Simulation summary

We ran r2SCAN on AlCr$_8$HfNb$_2$ (R3m) and found that its abs(C$_Q$) for Al is 0.680 MHz and its max. NQR freq. (Al) is 0.204 MHz.
When Br$_2$Cs$_2$GeI$_2$ (I4/mmm) is calculated with r2SCAN + spin-orbit coupling, the E$_g$ (r2SCAN+SOC) is 0.88 eV.
When Au$_2$RhY$_8$ (C2/m) is calculated with r2SCAN, the N(E$_F$) is 0.64 per eV per atom.
When MgO$_8$Pb$_2$Te (Cmmm) is calculated with HSE06, the calculated minimum vertical gap between the valence and conduction bands is 1.47 eV, the calculated band gap with SOC is 1.50 eV and the calculated direct band gap with SOC is 1.50 eV.